Calculated properties

With r2SCAN, we obtain for the (10-10) surface of hexagonal Ga3Rh2RuSc3 (space group P-62m, #189) (12.6 Å film) a D(E) averaged from about 0.2 eV below to about 0.2 eV above E_F of 0.583 states/eV per atom.
With PBEsol, we obtain for the (010) surface of orthorhombic CHf4N (space group Cmmm, #65) (7.5 Å film) a D(E) averaged from about 0.2 eV below to about 0.2 eV above E_F of 0.817 states/eV per atom.
With r2SCAN, we obtain for tetragonal Fe2MoV (space group P4/mmm, #123) a D(E) averaged from about 0.2 eV below to about 0.2 eV above E_F of 0.480 states/eV per atom, a ⟨v_F⟩ of 4.013 10⁵ m/s, a Voigt–Reuss–Hill shear modulus of 123.4 GPa, a Young's modulus (Voigt–Reuss–Hill average) of 321.5 GPa, a C11 of 504.9 GPa and a C12 of 147.1 GPa.
With WC, we obtain for the (10-10) surface of trigonal In2Pd4Ti3 (space group P-3m1, #164) (15.4 Å film) a D(E) averaged from about 0.2 eV below to about 0.2 eV above E_F of 0.851 states/eV per atom, a spin polarization around the Fermi energy of 12.33 % and a maximum local spin moment of 0.830 μ_B.